{"compound": "W3Ta", "space_group": "Ama2", "method": "SevenNet-l3i5 (machine-learned potential)", "shear modulus (Hill average) [GPa]": 76.97, "Young's modulus (Hill average) [GPa]": 211.7, "Poisson's ratio (Hill average)": 0.375, "longitudinal speed of sound in a polycrystal [km/s]": 4.604, "transverse speed of sound in a polycrystal [km/s]": 2.056, "elastic Debye temperature [K]": 270.2}
{"compound": "InAuIrHf", "space_group": "F-43m", "method": "PET-OMAD-S (machine-learned potential)", "shear modulus (Hill average) [GPa]": 22.80, "Young's modulus (Hill average) [GPa]": 65.50, "elastic constant C11 [GPa]": 175.9, "elastic constant C12 [GPa]": 170.7, "elastic constant C44 [GPa]": 64.04, "Poisson's ratio (Hill average)": 0.437}
{"compound": "Al2NP", "space_group": "P3m1", "method": "GAM", "shear modulus (Hill average) [GPa]": 66.40, "Young's modulus (Hill average) [GPa]": 165.1, "elastic constant C11 [GPa]": 188.0, "elastic constant C12 [GPa]": 63.26, "elastic constant C13 [GPa]": 55.17, "elastic constant C33 [GPa]": 247.8}
{"compound": "Hg2Zn2SeTe3", "space_group": "P3m1", "method": "LDA", "shear modulus (Hill average) [GPa]": 18.88, "Young's modulus (Hill average) [GPa]": 50.54, "elastic constant C11 [GPa]": 76.82, "elastic constant C12 [GPa]": 41.30, "elastic constant C13 [GPa]": 33.99, "elastic constant C33 [GPa]": 97.89}
{"compound": "B2AsSb", "space_group": "P-4m2", "method": "r2SCAN", "shear modulus (Hill average) [GPa]": 108.3, "Young's modulus (Hill average) [GPa]": 249.5, "elastic constant C11 [GPa]": 274.0, "elastic constant C12 [GPa]": 18.96, "elastic constant C13 [GPa]": 62.34}
{"compound": "ScInPbCl6", "space_group": "P312", "method": "PBEsol", "shear modulus (Hill average) [GPa]": 5.06, "Young's modulus (Hill average) [GPa]": 13.82, "elastic constant C11 [GPa]": 33.75, "elastic constant C12 [GPa]": 24.95, "elastic constant C13 [GPa]": 12.21}
{"compound": "NiIr3Co", "space_group": "Cm", "method": "PET-OMat-S (machine-learned potential)", "shear modulus (Hill average) [GPa]": 141.2, "Young's modulus (Hill average) [GPa]": 355.3, "highest zone-centre vibration of the computed cell [cm⁻¹]": 223.8, "energy of mixing from Ir4Ni and Co4Ni in the I4/m structure [meV/atom]": 2.762, "Poisson's ratio (Hill average)": 0.258, "longitudinal speed of sound in a polycrystal [km/s]": 4.962}
{"compound": "CdCa2Se3", "space_group": "Immm", "method": "PBEsol", "shear modulus (Hill average) [GPa]": 12.06, "Young's modulus (Hill average) [GPa]": 33.33, "Poisson's ratio (Hill average)": 0.381, "longitudinal speed of sound in a polycrystal [km/s]": 3.702, "transverse speed of sound in a polycrystal [km/s]": 1.621}